Simulation summary

PbH2S2 (space group P-3m1) by AFQMC -> cohesive energy 3.079 eV/atom
CuTlSeS (space group P-4) by DFT-PBEsol -> density of states within about 0.4 eV of the Fermi level 0.188 states/eV per atom
Nb3Ru2Mo2 (space group R-3m) by DFT-r2SCAN -> density of states within about 0.2 eV of the Fermi level 0.866 states/eV per atom
CsNbS3 (space group Amm2) by DFT-PBEsol (remark: doubtful) -> lattice constant b 7.683 Å, lattice constant c 8.361 Å
Si2GeC3 (space group Cm), Cm order with 36% unlike pairs by DFT-PBEsol -> theoretical band gap 1.7 eV
RhSb2 (space group P21/c) by CAM-B3LYP -> theoretical smallest direct gap 2.449 eV
lithium trisilicate (space group Pbcm), -1.6% axial strain in the [100] direction by DFT-r2SCAN (remark: doubtful) -> hole mass (harmonic mean over directions) 5.058 m_e
V6Ga2C (space group I4/mmm), biaxially strained by +0.75% in the (100) plane by BEEF-vdW -> theoretical band gap 0.0 eV
BaMgIn3 (space group I-4m2), -0.75% uniaxial strain along [100] by BEEF-vdW -> volume 31 Å³ per atom
Sc3In3TiSe8 (space group R-3m) by DFT-PBEsol -> theoretical band gap 0.0 eV
Ta3Nb2MoC6 (space group P3m1) by DFT-r2SCAN -> density 11.22 g/cm³, mean distance to the nearest neighbour 2.221 Å, lattice constant a 3.152 Å, lattice constant c 15.43 Å, mean distance from the Mo site to its 6 nearest neighbours 2.215 Å
NbTi4Mo5 (space group P4/mmm) by PET-OMat-S (machine-learned potential) -> volume 16 Å³ per atom